At the optB88-vdW//rev-vdW-DF2 level, the fragmentation of surface-bound Al(C2H5)3 into surface-bound Al(C2H5)2 and C2H5 on IrAl(110) with Al/Ir termination and a pre-existing Ir adlayer of 15.6 atoms nm⁻² (slab cell with a surface area of 1.02 nm²) (remark: the same calculation in rev-vdW-DF2 missed its lab check on clean surfaces' barriers; a bond is so stretched that an adsorbate may be little more than its pieces; an adsorbed state may be short-lived; it may split as it lands; no saddle, as the path falls straight to the products) shows a top of the proposed energy profile, referenced to the adsorbed reactant of 0.09 eV.
According to HSE06-D3//r²SCAN+rVV10, HBr adsorbed on fluorinated bixbyite In2O3(111), with 10.1 F per nm² (coverage 0.56 per nm², reacted: split into Br (on In) and H (on F), 1 Br-H bond opened) (remark: not checked against measurements; one of several forms of this termination; other products may be lower) has a reactive chemisorption energy, gas-phase reference (negative = exothermic) of -1.85 eV.
According to r²SCAN molecular dynamics, one impact of a neutral 25 eV H atom on a-SiO2 surface with 4.1 Si-CH3 moieties per nm² (perpendicular incidence, path missing H (1.2 Å above the top) by 0.98 Å and H (1.4 Å above the top) by 1.54 Å, slab temperature 0 K, depth origin at the host's highest atom, increasing downward) (remark: one trajectory, not a mean; a learned potential made the glass) has a r(projectile–nearest atom) at t = 24.1 fs of 3.16 angstrom.
At the HSE06 ΔSCF level, an O atom (bonded to 3 Al at 1.90 to 1.93 Å; 2.5 Å from the defect's centre; 2.1 Å into the amorphous Al2O3 from the interface at the C face (000-1) of 4H-SiC) at an O vacancy (charge 0; 2.1 Å into the amorphous Al2O3 from the interface at the C face (000-1) of 4H-SiC) in a stack of Al2O3-covered 4H-SiC(0001) (remark: atoms' shifts narrowly missed their lab check; one small model of the interface) shows an oxygen 1s binding energy minus its average over the interior of the amorphous Al2O3 lacking the defect of -0.73 eV.
At the hybrid DFT (HSE06) level, a lanthanum–yttrium defect pair (La(Zr)–Y(Zr)) in monoclinic ZrO2 (lowest formation energy configuration for each q) (remark: not checked against measurements) shows a relaxation volume of the defect with charge 0 of 19.4 Å³, a dE_f/dε for biaxial strain in the (001) plane, tension positive, q = 0 of -319 meV/% and a dE_f/dε (uniaxial stress ∥ [100], tensile ε > 0, q = 0) of -69 meV/%.
According to RPBE on rescaled r²SCAN geometries, the Ti-N pair (Ti on Al's site and interstitial N) in CuAl2 [I4/mcm] (θ phase structure, 96-site supercell) (remark: not checked against measurements; may not be converged with the k-mesh) has a binding energy (most stable structure identified, positive for attraction and negative for repulsion) of 0.093 eV.
According to DD-PBE0 + transition-state theory with r²SCAN prefactors, interstitial H in amorphous In-Ga-Zn oxide (In:Ga:Zn = 1:3:6) (154-atom sample no. 2) (remark: a learned potential made the glass; the activation energy is too high, to judge by measurements) has a lg(D0 / cm² s⁻¹), charge state +1, Arrhenius fit over 100–400 °C of -0.5.
According to DD-r²SCAN, Sn on Al's site in α-Al2O3 [R-3c] (net spin 0 μB at charge +1 and 1 μB at charge 0) (remark: one charge is never the lowest (negative U); such barriers missed their lab check, and real ones can be far lower) has a Marcus barrier for electron capture in charge state +1 of 0.13 eV.
According to rev-vdW-DF2, the reaction Zr(N(CH3)2)3Cp(g) + 13/2 Al(CH3)3(g) → ZrAl3(s) + 7/2 Al(CH3)2Cp(g) + 3 CH3NCH2(g) + 14 H2(g) (remark: this method missed its lab check, putting depositions too far uphill) has a ΔEel for the reaction of 9.79 eV, a free energy of reaction, ΔGr, at 200 °C and a partial pressure of 1 bar for each gas of 1.33 eV, a free energy of reaction, ΔGr, at 300 °C and a partial pressure of 1 bar for each gas of 0.05 eV and a free energy of reaction, ΔGr, at 400 °C and a partial pressure of 1 bar for each gas of -1.26 eV.
According to a mean-field microkinetic model on RPBE//rev-vdW-DF2 (worse than guessing on published processes), three-step thermal ALD of Mo on the Mo(110) surface with sequential Mo(C6H6)(CO)3, HI and H2 exposures (doses: 10 Pa for 2 s then 100 Pa for 10 s then 100 Pa for 10 s, with 5 s purges) (remark: this model missed its lab check; the model has no sink for the precursor's carbon, so any that stays limits growth; self-limited growth, with solid Mo2C favoured; the precursor alone deposits more if its residues can form a compound; not yet steady; growth that counts as self-limited may still rise with the dose) has a net growth per cycle (GPC) of Mo at 200 °C of 4.2 atoms/nm².
At the optB88-vdW on rev-vdW-DF2 geometries level, an ordered monolayer of the thiol C4H10S (R-SH → RS* + ½ H2, R = butyl) on bare NiAl(110) (3.46 molecules per nm², 2 per cell) (remark: not checked against measurements) shows an energy of reaction per attached molecule starting from the unfunctionalised substrate and the gas (negative if downhill) of -1.45 eV.
At the DFT (r2SCAN) level, Ru [Fm-3m] (uniaxial tension along [111] superimposed on a constant hydrostatic tensile stress of 2 GPa, other stress components relaxed, stress and strain relative to the hydrostatic state) shows a true stress at 1% elongation of 5.78 GPa and a true stress at 2.5% elongation of 13.9 GPa.
According to hybrid DFT (HSE06), an indium–lanthanum defect pair (In(Hf)–La(Hf)) in m-HfO2 (charge -1, spin 1/2, about C1 symmetry, nucleus: Hf with 7 O at 2.03 to 2.31 Å, 2.16 Å from the atom with the most spin) (remark: this charge is never the stable one) has a N↑ − N↓ in the atom's Voronoi cell of 0.002 electrons, a p-orbital spin population in the atom's PAW sphere of 0.001 electrons and a d-orbital spin population in the atom's PAW sphere of 0.001 electrons.
At the hybrid DFT (HSE06) level, a substitutional zinc atom in diamond cubic Si shows a maximum stable charge state, q_max of 0.00 e and a lowest thermodynamically stable charge state of -2 e.
According to hybrid DFT (HSE06), substitutional ruthenium on the gallium site in wurtzite GaN [P6_3mc] (charge +2, spin 1/2, about Cs symmetry, nucleus: Ru with 4 N at 1.88 to 1.93 Å, part of the defect and with the most spin) (remark: transition-metal guests' couplings missed their lab check; the orbital term is left out, and may be large) has an A_iso(¹⁰¹Ru) of 53.4 MHz and an axial component b of the ¹⁰¹Ru hyperfine tensor (A∥ = A_iso + 2b) of -29.7 MHz.
According to DFT (r2SCAN), the platinum interstitial in 4H-SiC [P6_3mc] (polytype 4H, total charge Q = -2) has a Bader charge of one C atom 2.0 Å from the defect center (lower value of the 2 types at that distance) of -2.37 e, a Bader charge of one C atom 2.0 Å from the defect center (higher value of the 2 types at that distance) of -2.29 e, a Bader charge on a single Si atom at 2.1 Å from the defect centre of 1.68 e, an average Bader charge of 2 Si atoms 2.3 Å from the defect center of 2.73 e, a Bader charge on a single C atom at 2.4 Å from the defect centre of -2.58 e and a Bader charge on a single Si atom at 2.5 Å from the defect centre of 2.72 e.
According to r²SCAN+rVV10, a gain peak (mostly the O-H stretch of OH bonded to Ga) in the infrared difference spectrum (after less before, reacting groups only, field normal to the surface, 20 cm-1 line width) of the step O-H* + SiMe3(NMe2) → O-SiMe3* + HNMe2 on (OH + H)/GaAs(110) at full coverage (one OH atop each surface Ga, one H atop each surface As) (1.4 nm² per periodic cell) (remark: the product may have lower forms) has a vibrational frequency in the harmonic approximation of 3727 cm-1.
At the TASK level, O interstitial close to the Si(110)/SiO2 interface (3.2 Å into the amorphous SiO2 from interface 1, bonded to 2 Si at charge 0, bonded to 1 H + 1 Si at charge -2) (remark: one site in one model; shallow levels aren't counted) shows a charge state of lowest formation energy over the whole Si band gap of 0.00 e.
At the LAK on r²SCAN geometries level, an O atom (bonded to 2 Ga and 2 Zn; 3.64 Å from the defect) at an O vacancy (charge +2; the missing O was bonded to 1 In and 3 Ga; nearest metals Ga at 2.1 Å, Ga at 2.2 Å, Ga at 2.3 Å, In at 2.5 Å and Ga at 3.1 Å) in a-InGaZnO (In:Ga:Zn = 1:4:1) (remark: such values missed their lab check; a learned potential made the glass; includes a lasting rearrangement of the glass) shows a ¹⁷O quadrupole coupling constant (C_Q) of -2.42 MHz.
According to DFT (r2SCAN), an H atom (neighbours Ga at 1.67 Å (which has 4 O), Zn at 1.86 Å (4 O); nearest O at 2.43 and 2.50 Å) at an O vacancy holding one H (charge 0; as H on metal; the missing O was bonded to 2 Ga and 2 Zn; nearest metals Ga at 1.8 Å, Ga at 2.0 Å, Zn at 2.1 Å, Zn at 2.7 Å and Zn at 2.8 Å) in amorphous Ga-Zn oxide (Ga:Zn = 2:1) (remark: not checked against measurements; a learned potential made the glass; this form is never the stable one in HSE06) has an A_iso(¹H) of 165 MHz, a weakest principal hyperfine coupling to the hydrogen-1 nucleus of 161 MHz, a second-strongest principal hyperfine coupling to the hydrogen-1 nucleus of 164 MHz and a largest-magnitude principal value of the ¹H hyperfine tensor of 171 MHz.
At the HSE06 on r²SCAN geometries level, an In atom (bonded to 5 O; 3.87 Å from the defect) at an O vacancy (charge +2; the missing O was bonded to 4 In; nearest metals In at 2.1 Å, In at 2.3 Å, In at 2.5 Å, In at 2.6 Å and In at 3.3 Å) in amorphous oxide of In and Zn in the atomic ratio 2:1 (remark: such values missed their lab check, which had only other elements; a learned potential made the glass) shows a ¹¹⁵In quadrupolar coupling constant C_Q of -202 MHz.
At the r²SCAN on HSE06 geometries level, a magnesium–oxygen defect pair (Mg(C)–O(C)) in C [Fd-3m] (charge +2, spin 1, about C3v symmetry, nucleus: C with 4 C at 1.52 to 1.55 Å, 2.32 Å from the atom with the most spin, mean of 3 alike) (remark: in a test radical the isotropic part was over 25% off the all-electron value) shows an A_iso(¹³C) of 13.2 MHz and a b(¹³C) (where A∥ = a + 2b) of 2.69 MHz.
At the hybrid DFT (HSE06) level, an O atom (bonded to 3 Al at 1.79 to 1.94 Å; 2.8 Å from the defect's centre; 4.5 Å into the amorphous Al2O3 from the interface) at an O vacancy with added N (charge -1; 2.6 Å into the amorphous Al2O3 from the interface) in a stack of a-Al2O3/a-InGaZnO4 stack (remark: one small model of the interface; includes a wider rearrangement of the stack) shows a q_O (IAO, ground state) of -0.89 e.
According to DFT (r2SCAN), a free-standing 1.19 nm thick (101) film of MoSi2 [I4/mmm] (12 atomic layers, both faces Si-terminated and cut 0.99 Å above the next Mo layer, with 7.4 Cl atoms/nm² adsorbed in an ordered layer on the top face, 300 K, current along [010], by projection on atomic spheres) (remark: the adsorbed atoms are so close that they probably repel and overlap) has a layer-resolved ballistic conductance fraction (layer 6 from the top, Si plane) of 0.9 %, a layer-resolved ballistic conductance fraction (layer 7 from the top, Si plane) of 1.0 %, a layer-resolved ballistic conductance fraction (layer 8 from the top, Mo plane) of 20.3 %, a layer-resolved ballistic conductance fraction (layer 9 from the top, Si plane) of 2.1 %, a layer-resolved ballistic conductance fraction (layer 10 from the top, Si plane) of 2.3 % and a layer-resolved ballistic conductance fraction (layer 11 from the top, Mo plane) of 48.1 %.